Calculated properties

orthorhombic Al₆Rh₅Ru(001) (Immm), 18.9 Å thick by DFT (PBEsol) => E_surf 2.30 J m⁻²
Sc3CAs (Cmcm), (100) surface, 5.3 Å film by r2SCAN meta-GGA => electronic density of states near the Fermi level (within about 0.2 eV) 0.650 states/eV per atom
rhombohedral CuCoLa₂O₆(112̄0) (R3̄), 8.2 Å thick by r²SCAN+rVV10 (remark: doubtful) => E_vac − E_VBM 5.59 eV
orthorhombic RbSb(001) (P2₁2₁2₁), 12.7 Å thick by TM (remark: doubtful: it includes the strain energy of another functional's geometry) => E_surf 0.20 J m⁻²
trigonal AlTaSi(0001) (P3₂12), 9.0 Å thick by HSE06 hybrid DFT => computed VBM–CBM gap 0.00 eV
tetragonal Co₄ZrGe₆(001) (I4̄2m), 4.3 Å thick by r²SCAN+rVV10 => electronic density of states near the Fermi level (within about 0.2 eV) 0.608 states/eV per atom
IrY₂Ge, (010) film, approximately 8 Å thick, indexed in the ordered unit cell, with Ni on the outermost Ir sites by DFT (PBEsol) => vacuum work function 3.48 eV
orthorhombic AlCr₂VB₄ (Pmmm), neutral Nᵢ, supercell of 32 atoms by optPBE-vdW => electronic density of states near the Fermi level (within about 0.4 eV) 0.365 states/eV per atom
MgSn2 (C2/m) by MACE-MPA-0 (machine-learned potential) (remark: doubtful: it relaxed to a cell whose proportions differ from the given one's by over 8%) => E_form -0.04 eV/atom
monoclinic Au₄Y(110) (C2/m), 10.6 Å thick by HISS (remark: doubtful: it includes the strain energy of another functional's geometry) => E_surf 1.34 J m⁻²
monoclinic CoLaN₃ (C2/m), neutral Fᵢ, supercell of 30 atoms by r²SCAN+rVV10 => total spin moment per cell 1 Bohr magnetons, largest on-site spin moment 0.275 Bohr magnetons
cubic VNbF₆ (Fm3̄m), neutral v_V, 32-atom host supercell, chemical potentials taken from the elemental phases by DFT-LDA (remark: not the ground state; doubtful: it includes the strain energy of another functional's geometry) => E_f 0.10 eV